F atom adsorbed on the Rh(111) surface
functional: detailed balance with unit sticking on optB88-vdW//rev-vdW-DF2
remark: the same calculation in rev-vdW-DF2 missed its lab check on binding energies
log10 of the desorption rate constant in s⁻¹ at 200 °C: -25.2
log10 of the desorption rate constant in s⁻¹ at 300 °C: -18.3
log10 of the desorption rate constant in s⁻¹ at 400 °C: -13.5

interstitial O near the interface of amorphous HfO2 on amorphous SiO2, 1.8 Å into the amorphous HfO2 from interface 2, bonded to 4 Hf at charge +2, bonded to 2 Hf + 1 Si at charge -2
functional: HISS
remark: one site in one model; shallow levels aren't counted; includes a wider rearrangement of the stack; the defect moves or rebonds away from this site; its depth differs with its charge
thermodynamically stable charge state with E$_F$ at the valence band maximum of amorphous HfO$_2$: 2 e
equilibrium defect charge in the n-type limit, E$_F$ = E$_C$ of amorphous HfO$_2$: -2 e

amorphous SrTiO$_3$ network, reaction Sr-O + H2O → Sr-OH + H-O of one molecule with one Sr-O bond, one representative site: d(Sr–O) = 2.65 Å, attacked Sr neighbors 7 O, leaving O neighbors 1 Ti + 3 Sr, ∠Sr–O–X = 101°, 116°, 125° from this bond
functional: PBE0-D3(BJ) on r²SCAN+rVV10 geometries
remark: barely checked against measurements; a learned potential made the glass; other bonds change too; probably about 0.2 eV too low, to judge by coupled cluster on molecules; the search is unsure in glasses with a metal; a higher saddle may lie on the way
transition state energy E$_{TS}$ (referenced to the free gas and pristine glass): 0.08 eV

near-interface Si_Zn in an a-Al$_2$O$_3$/a-InGaZn$_4$O$_7$ stack, 2.6 Å into the a-InGaZn$_4$O$_7$ from interface 1
functional: HISS
remark: one site in one model; shallow levels aren't counted
stable defect charge from VBM to CBM of amorphous InGaZn$_4$O$_7$: 2 e

HCl* on Si-terminated tetragonal MoSi$_2$(112) with Cl* preadsorbed at 3.2 nm⁻², A = 1.24 nm²
functional: rev-vdW-DF2
remark: this method missed its lab check on clean surfaces
adsorption energy (negative values indicate binding): -0.37 eV
E$_{ads}$ − E$_{ads}$(clean surface), positive if weaker: -0.09 eV

HNMe2 adsorbed on bare α-MoO3(010), coverage 0.77 per nm², intact
functional: rev-vdW-DF2//r²SCAN+rVV10
remark: the gap nearly closes, so it's sensitive to the cell and method
E$_{ads}$ (negative for stable adsorption): -0.46 eV

tetragonal (P42/nmc) Hf$_{0.5}$Zr$_{0.5}$O$_2$:Ga with Ga at a cation-site fraction of 12.5% and compensating V_O at an O-site fraction of 3.12%, 0% biaxial strain relative to the polar phase's (001) plane, lowest-energy orientation for this phase, one Hf$_{14}$Zr$_{14}$Ga$_4$O$_{62}$ SQS cell
functional: r²SCAN+rVV10
remark: the tetragonal cell is distorted, and is tetragonal only on average
mean Born dynamical charge of Ga: 3.29 e
mean Born dynamical charge of Hf: 5.17 e
mean Born dynamical charge of Zr: 5.26 e
mean Born dynamical charge of O: -2.57 e

the gas-phase dissociative ionization e⁻ + Ti(NMe2) → Ti + NMe2⁺ + 2 e⁻
functional: ωB97M-V//ωB97X-D3(BJ)
remark: not checked against measurements; a ground state's spin is unsure; the ion is taken intact, though it has a lower isomer
E$_{th}$ (thermochemical, 0 K): 11.50 eV

otherwise H-terminated Ge(001)-(2×1), reaction PH3(g) → PH2* + H* (dissociative adsorption; PH2 goes to the Ge atom and H to the Sn atom) at the two atoms of one dimer (bare Ge and bare Sn), surface supercell of 2.56 nm²
functional: r²SCAN+rVV10
remark: not checked against measurements
E$_{ads}$ of the unreacted molecule (negative = bound): -1.02 eV
ΔE$_{rxn}$ from the separated reactants to the product: -1.35 eV

amorphous Al$_2$O$_3$ surface with an OH density of 7.2 nm⁻², reaction C6H4N3* + H2 → benzotriazole + H* at a full inhibitor layer of benzotriazole (bound by benzotriazole + OH* → C6H4N3* + H2O; 3.6 per nm²), supercell area of 1.11 nm²
functional: r²SCAN+rVV10
remark: one patch of a glass that a learned potential made; other bonds change too; the slab has a lower form
r(H–Al) for the bond formed, product structure: 1.72 Å

a 3-atom Rh cluster on bare C54-TiSi2(001), lowest form found, including any reaction with the surface
functional: r²SCAN+rVV10
remark: this method missed its lab check; it reacts with the surface, and a lower structure may well be missing; the thin slab distorts; the surface is metastable, as it has a lower form
excess energy per atom relative to the bulk metal: -0.77 eV
binding energy per atom relative to free atoms (positive = bound): 6.56 eV

wurtzite gallium mononitride (P6$_3$mc, No. 186), hydrogen at an interstitial site adjacent to substitutional scandium on the gallium site, q = +1, point group Cs
functional: PBEsol at r²SCAN's lattice
H–N bond length at the defect: 1.041 Å
d(H···N) from the defect H to the closest acceptor it faces: 2.208 Å

NF$_3$ adsorbed on Cl-terminated Si(100)-(2×1) with one Cl per dimer atom, coverage 0.85 per nm², reacted: split into N (on Si) and 3 × F (on Si), 3 F-N bonds opened
functional: HSE06-D3//r²SCAN+rVV10
remark: not checked against measurements; other products may be lower
ΔE$_{ads}$, reactive, from the gas phase (exothermic < 0): -8.99 eV

gas-phase reaction Co(OAc)2 → Co(OAc) + OAc
functional: PBE0-D3(BJ)
reactant Co-O distance to the leaving group: 2.007 Å
total Wiberg-Mayer bond order to the leaving ligand: 0.58
q$_{Bader}$(LG), reactant (LG = leaving group): -0.68 e
electronic bond dissociation energy without fragment relaxation: 486 kJ/mol

amorphous TiO2 with 4.1 OH per nm², reaction MoCl5 → MoCl4* + Cl* at a full inhibitor layer of (dimethylamino)trimethylsilane (bound by SiMe3(NMe2) + H* → SiC3H9* + C2H7N; 3.4 per nm²), less one molecule per cell,, 1.46 nm² cell
functional: HSE06-D3(BJ)//r²SCAN+rVV10
remark: not checked against measurements; a product has no bond to the surface, and might desorb; one patch of a glass that a learned potential made
final-state energy with products adsorbed, relative to reactants at infinite separation: -1.50 eV

CuAu-I Ga$_{0.5}$Al$_{0.5}$As, substitutional sodium on the aluminum site, ordered alloy, chemical potentials referenced to the elemental phases
functional: r²SCAN with HSE06 band edges
remark: not checked against measurements
E$_{form}$ (E$_F$ at midgap): 2.40 eV
defect charge state q (E$_F$ at midgap): -2 e

gas-phase reaction Mg(vinyl)Cl → MgCl + vinyl
functional: r²SCAN-D4//PBE0-D3(BJ)
remark: not checked against measurements
bond dissociation enthalpy, ΔH_298: 268.3 kJ/mol

oxygen-vacancy–fluorine complex near the interface of an amorphous Al$_2$O$_3$ film on amorphous InGaZnO$_4$, 2.5 Å into the a-InGaZnO$_4$ from interface 2
functional: HISS
remark: one site in one model; not checked against measurements
binding energy with respect to atomic F (positive = exothermic binding) at E$_F$ = E$_C$ of amorphous InGaZnO$_4$: 4.18 eV

NH$_3$/monoclinic HfO$_2$($\bar{1}$11) adsorption system, bare surface, 0.76 intact molecules per nm²
functional: ωB97M-V//r²SCAN+rVV10
E$_{ads}$ (negative for stable adsorption): -1.44 eV

a-GaZnO (Ga:Zn = 1:2), metal with a share of the trapped electrons at an O vacancy holding one H (charge -1; with two electrons trapped on metals)
functional: r²SCAN ΔSCF
remark: not checked against measurements; a learned potential made the glass; some sites include a lasting rearrangement of the glass; most sites are probably less stable than at charge +1
1-standard-deviation spread of the Ga 2p XPS chemical shift over the 4 sites at which that atom is gallium: 0.22 eV

dissociative electron attachment to gas-phase C$_2$F$_3$I yielding I⁻ and C$_2$F$_3$, parent molecule: trifluoroiodoethylene
functional: ωB97M-V//ωB97X-D3(BJ)
remark: not checked against measurements
E$_{th}$ (thermochemical, 0 K): -0.05 eV

melt-quenched amorphous InGaZnO$_4$ (quench rate 3 K/ps), In atom (with a share of the trapped electrons; neighbours O at 2.05, 2.20 and 2.29 Å; H at 1.79 Å; nearest metal In at 2.85 Å; 1.79 Å from the defect) at an O vacancy holding one H (charge -1; as H on metal; the missing O was bonded to 3 In; nearest metals In at 1.9 Å, In at 1.9 Å, In at 2.0 Å, Zn at 2.9 Å and Ga at 3.5 Å)
functional: r²SCAN
remark: not checked against measurements; a learned potential made the glass; metals trap two of the electrons, and in HSE06 such forms are almost never as stable as charge +1; includes a lasting rearrangement of the glass; without the cell's charged background, about 0.2 eV higher per unit of positive charge; with the core hole its sign may differ
initial-state In 1s core-level binding energy shift relative to the In average in the defect-free film: 0.47 eV
change in the atom's initial-state In 1s binding energy on introducing the defect: 0.20 eV

amorphous Ga-Zn oxide (Ga:Zn = 2:1), Zn atom (bonded to 4 O; 2.76 Å from the defect) at interstitial H (charge -1; as H on metal; nearest metals Zn at 1.6 Å, Zn at 1.7 Å, Zn at 2.4 Å, Zn at 2.8 Å and Ga at 3.5 Å)
functional: LAK on r²SCAN geometries
remark: such values missed their lab check; a learned potential made the glass; usually not the lowest form at this charge; includes a lasting rearrangement of the glass
electric quadrupole interaction constant C_Q(⁶⁷Zn): -30.9 MHz

methyl-terminated amorphous SiO$_2$ with residual OH (2.8 Si-CH$_3$ and 1.4 OH per nm²), a model of SiOCH, H2 adsorbed on a full inhibitor layer of butyl(dimethylamino)dimethylsilane (bound by SiMe2(nBu)(NMe2) + H* → SiC6H15* + C2H7N; 0.7 per nm²), cell footprint 1.45 nm², gas pressure set to 10 Pa
functional: transition-state theory on HSE06-D3(BJ)//r²SCAN+rVV10
remark: r2SCAN+rVV10 missed its lab check on layers' densities and losses; one patch of a glass that a learned potential made; the slab may have a lower form
common logarithm of the fraction of sites occupied by the intact molecule at equilibrium at 250 °C, disregarding reactions: -5.8

YNiAl$_3$ (Pnma, No. 62), at the r2SCAN equilibrium geometry, lattice constants ordered b < a < c
functional: LAK + Boltzmann transport with a constant mean free path
remark: not checked against measurements
transverse orbital magnetoresistance Δρ/ρ at Bλ = 100 T nm (averaged over three axes): 2.0 %
transverse orbital magnetoresistance Δρ/ρ at Bλ = 1000 T nm (averaged over three axes): 44 %
orbital Δρ$_∥$/ρ$_0$ averaged over three axes at Bℓ = 100 T·nm: 0.66 %
orbital Δρ$_∥$/ρ$_0$ averaged over three axes at Bℓ = 1000 T·nm: 12 %

gaseous Ni(CO)⁺, doublet, cation of: carbonylnickel
functional: ωB97X-D3(BJ)
ω$_{harm}$ (mode 1 of 4, numbered by increasing wavenumber): 299 cm^-1
ω$_{harm}$ (mode 2 of 4, numbered by increasing wavenumber): 299 cm^-1
ω$_{harm}$ (mode 3 of 4, numbered by increasing wavenumber): 343 cm^-1
ω$_{harm}$ (mode 4 of 4, numbered by increasing wavenumber): 2338 cm^-1

Bi impurity at the Σ7 (321)[$\bar{1}$11] symmetric tilt grain boundary of face-centered cubic Au, solute coverage of one atom per 0.95 nm²
functional: GGA-PBEsol
remark: only its sign in r2SCAN was checked against measurements; the fracture surfaces are metastable
change in ideal work of separation per segregant atom, Rice-Wang thermodynamic model, segregant at its most favourable site on either fracture surface (negative if embrittling): -1.06 eV

transition state in the aqueous cleavage of the Ge-O bond of Ge(GeH3)3-OH (a cluster model of germanium) by HCl, 3 further explicit waters, etchant at 1 mol/L, its parts already together, direct path with no adduct; at this point: Ge-Cl forms, Ge-O breaks and 2 H transfers
functional: ωB97M-V/SMD//B3LYP-D4
Wiberg bond index of the Ge–O bond to the leaving group: 0.60
net atomic charge of the germanium centre from intrinsic atomic orbitals: 0.39 e
IAO charge on the leaving O: -0.85 e
Wiberg index for the partially formed Ge-Cl bond: 0.13

insertion channel of the gas-phase SiF$_2$ + ZnCl$_2$ reaction leading to Zn(SiClF$_2$)Cl
functional: ωB97X-D3(BJ)
ΔS$_{rxn}$ at 298 K and 1 bar: -144.9 J/(mol K)
ZPE contribution to the enthalpy of reaction: 7.5 kJ/mol

Si$_{0.5}$Ge$_{0.5}$(100) with Si–OH and Ge–H on every dimer, alternating sides along the dimer row, surface O atom (bonded to Si, and to Si of the adsorbate; 0.1 Å above the adsorbate-free surface's top heavy atom) beside the adsorbed product of the step O-H* + SiMe3(NMe2) → O-SiMe3* + HNMe2, at a coverage of 0.82/nm²
functional: r²SCAN ΔSCF on r²SCAN+rVV10 geometries
remark: its lab check passed, but had no case like this; one random arrangement of the alloy; the product may have lower forms
O 1s core-electron binding energy (CEBE) from the adsorbate-free substrate's vacuum level on a scale anchored to one measured line: 535.80 eV

Al$_2$SiO$_5$ on (0001) GaN, O atom (bonded to 3 Al at 1.74 to 1.94 Å; 1.3 Å into the amorphous Al2SiO5 from the interface at the N face (000-1) of GaN) in a stack
functional: HSE06 ΔSCF
remark: atoms' shifts narrowly missed their lab check; one small model of the interface
E$_B$ − ⟨E$_B$⟩ for O 1s (average taken inside the amorphous Al$_2$SiO$_5$): -0.09 eV

gaseous PdBr2
functional: ωB97M(2)//PBE0-D3(BJ)
remark: a ground state's spin is unsure
singlet–triplet splitting, E$_T$ − E$_S$: 23.1 kJ/mol